First-principles data

## rhombohedral BaO3Ti, As(O)
DD-RSH-CAM results
remark: this method missed its lab check
E(3+/1+) - E_VBM: 3.21 eV
E_CBM - E(3+/1+): 2.09 eV

## the gas-phase dissociative ionization e⁻ + SiF3(OCH2CF3) → SiF3⁺ + OCH2CF3 + 2 e⁻
r2SCAN-D4//ωB97X-D3(BJ) results
remark: not checked against measurements
0 K thermochemical limit for the reaction: 14.30 eV

## wurtzite Al0.83Sc0.17N alloyed with Ga at 50% of the cation sites, stress-free, Ga24Al16Sc8N48 SQS supercell, one configuration
DFT-PBEsol results
longitudinal wave velocity along the c axis at constant electric displacement: 8.10 km/s

## GaN(0001) having three Ga–NH2 and one Ga–NH3 per four top-layer Ga atoms, with 2.9 Ga–NH2 per nm² then converted to Ga–F, surface unit cell of 1.05 nm²
r2SCAN+rVV10 results
remark: the polar slab has an unscreened field
E_VBM − E_vac for the upper half of the slab: -5.70 eV
LUMO level of the upper half of the slab relative to vacuum: -2.23 eV

## O(2×1)/Mo(110) (θ = 0.50 ML, threefold hollow), reaction ZnEt2 → ZnEt* + Et* (dissociative adsorption), surface cell area 1.12 nm²
rev-vdW-DF2//r2SCAN+rVV10 results
remark: r2SCAN+rVV10 missed its lab check on barriers
barrier height referenced to the adsorbed state: 0.02 eV
ETS relative to separated reactants: -0.95 eV
activation energy for the back reaction: 0.67 eV
overall barrier height, largest energy difference between any state and a later, higher one: 0.02 eV

## an isolated pair of neutral He and Cu atoms, lowest electronic state found, positive if the Cu end is positive
scalar-relativistic r2SCAN results
dipole moment at a separation of 0.25 Å: -0.70 D
dipole moment at a separation of 0.3 Å: -0.77 D
dipole moment at a separation of 0.35 Å: -0.84 D
dipole moment at a separation of 0.4 Å: -0.91 D
dipole moment at a separation of 0.45 Å: -0.99 D
dipole moment at a separation of 0.5 Å: -1.10 D

## Al2O3(0001) (α phase, bare surface), reaction AlCl3(CO)2* + 3 H* (on O) → Al vacancy holding 3 H + AlCl3(CO)2(g) at a top Al atom (originally bonded to 3 O), surface unit cell of 1.37 nm²
rev-vdW-DF2//r2SCAN+rVV10 results
remark: not checked against measurements; a state may be metastable; the last uptake includes an O atom's return to its site
E_des(etch product): 2.26 eV

## the gas-phase reaction Si(CH3)3(OC(CF3)(CHC(CF3)(O))) → Si(CH3)3(OH) + CF3CCC(CF3)O
ωB97M-V//PBE0-D3(BJ) results
remark: this method missed its lab check on main-group barriers
enthalpy barrier at 298 K for one step: 305.9 kJ mol⁻¹

## a free-standing (111) film of 5 cation layers cut from monoclinic (P21/c) ZrO2, with 3 NH3 taken up on each face per 49 Å² cell
r2SCAN+rVV10 results
remark: not checked against measurements
interlayer relaxation between cation layers 1 and 2 relative to the bulk (numbered from the surface, averaged over both faces): 0.0 %
interlayer relaxation between cation layers 2 and 3 relative to the bulk (numbered from the surface, averaged over both faces): 0.3 %

## Si2Ta (No. 180), isolated [2-1-10] nanowire with a diameter of 0.48 nm, made, periodic Ta2Si4 cell of 6 atoms, current parallel to the wire, at 300 K
DFT-r2SCAN results
remark: not checked against measurements; partly reconstructed from the ideal cut
ballistic conductance for a Fermi level shift of -0.2 eV: 0.993 G₀
ballistic conductance for a Fermi level shift of -0.1 eV: 0.797 G₀
ballistic conductance for a Fermi level shift of +0.1 eV: 0.836 G₀
ballistic conductance for a Fermi level shift of +0.2 eV: 3.49 G₀

## metathesis reaction NbCl5 + Al(CH3)3 → Nb(CH3)Cl4 + Al(CH3)2Cl in the gas phase
r2SCAN-D4//ωB97X-D3(BJ) results
remark: not checked against measurements
298 K reaction enthalpy: -47.2 kJ mol⁻¹

## Nb (No. 229), Ga_Nb at the (112) CTB, with an in-plane translation away from the ideal structure
DFT-r2SCAN results
remark: not checked against measurements; the reference site may not be converged
ΔE_seg (site adjacent to the fault plane, nearest position, negative = segregation favored): -0.103 eV